{"formula": "trigonal ordered CrSe1.5S0.5", "sg": "P3m1", "case": "at 300 K", "xc": "r2SCAN+rVV10", "median mean free path (MFP) of heat-conducting phonons [nm]": 110, "median speed of heat-carrying phonons [km s⁻¹]": 2.8, "median heat-carrier lifetime [ps]": 30}
{"formula": "hexagonal W2Cs3Cl9", "sg": "P63/mmc", "case": "at 300 K", "xc": "r2SCAN+U+rVV10", "median mean free path (MFP) of heat-conducting phonons [nm]": 17, "median speed of heat-carrying phonons [km s⁻¹]": 1.4, "median heat-carrier lifetime [ps]": 10}